Q: What does DFT-r2SCAN give for MgTiSi2Te6 [R3]?
A: The net magnetization is 0.00 Bohr magnetons per atom.

Task: estimate the r2SCAN+rVV10 result for Pb4Bi5Te5 [Imm2].
Answer: net magnetization 0.00 Bohr magnetons per atom

Q: What does r2SCAN+rVV10 give for sulphotsumoite (Bi3Te2S)?
A: The net magnetization is 0.00 Bohr magnetons per atom.

Q: What does r2SCAN+rVV10 give for MgBe3Te4 [I-42m]?
A: The net magnetization is 0.00 Bohr magnetons per atom.

Task: estimate the DFT-PBEsol result for 211 MAX phase Zr2AlC.
Answer: net magnetization 0.00 Bohr magnetons per atom

Q: What does DFT-r2SCAN give for Co4Ni5Ge [Cmmm] (remark: the magnetic order is undecided)?
A: The net magnetization is 0.97 Bohr magnetons per atom.

Task: estimate the DFT-PBEsol result for Ta2PdB [Cmcm].
Answer: net magnetization 0.00 Bohr magnetons per atom

Q: What does DFT-r2SCAN give for Hf4Sb2N3 [P-3m1]?
A: The net magnetization is 0.00 Bohr magnetons per atom.

Task: estimate the r2SCAN+rVV10 result for NaZr6Al6C9Sb2 [P-3m1].
Answer: net magnetization 0.00 Bohr magnetons per atom

Q: What does r2SCAN+U+rVV10 give for Cu3ScO6 [Cmmm]?
A: The net magnetization is 0.00 Bohr magnetons per atom.

Q: What does DFT-r2SCAN give for Pt5AgP [P4/mmm]?
A: The net magnetization is 0.00 Bohr magnetons per atom.

Task: estimate the DFT-r2SCAN result for Hf2TiMo3C6 [P6_3/mcm].
Answer: net magnetization 0.00 Bohr magnetons per atom

Task: estimate the DFT-r2SCAN result for Hf12Si13 [Pmmn].
Answer: net magnetization 0.00 Bohr magnetons per atom

Task: estimate the r2SCAN+rVV10 result for NbMo4As4 [I4/m].
Answer: net magnetization 0.00 Bohr magnetons per atom

Q: What does r2SCAN+U give for Ba2Ti13O22 [Cc]?
A: The net magnetization is 0.00 Bohr magnetons per atom.

Q: What does DFT-r2SCAN give for Ti4N5 [C2/m]?
A: The net magnetization is 0.00 Bohr magnetons per atom.